Calculated properties

Q: What does DFT-r2SCAN give for cubic Laves phase GdAl2?
A: The formation energy per atom is -0.57 eV/atom.

Q: What does DFT-r2SCAN give for cubic Ca6ZrO8 (space group Fm-3m)?
A: The formation energy per atom is -3.33 eV/atom.

Q: What does r2SCAN+rVV10 give for trigonal BiMnSbO6 (space group P312)?
A: The formation energy per atom is -1.75 eV/atom.

Q: What does DFT-HSE06 give for CaSn(CO3)2 (space group R-3)?
A: The formation energy per atom is -1.80 eV/atom.

Task: estimate the DFT-r2SCAN result for cubic ZnBe31O32 (space group P-43m).
Answer: formation energy per atom -2.91 eV/atom

Task: estimate the DFT-r2SCAN result for TlYTe2 (space group R-3m).
Answer: formation energy per atom -1.26 eV/atom

Q: What does r2SCAN+rVV10 give for tetragonal KAu11Ga20 (space group P4/mmm)?
A: The formation energy per atom is -0.22 eV/atom.

Experimentally, AlN (P63mc) has a formation enthalpy of -76.1 kcal/mol, or -1.65 eV/atom (298 K, dissociation pressure).
Q: What does DFT-r2SCAN give for hexagonal aluminium nitride (space group P6422)?
A: The formation energy per atom is -1.21 eV/atom.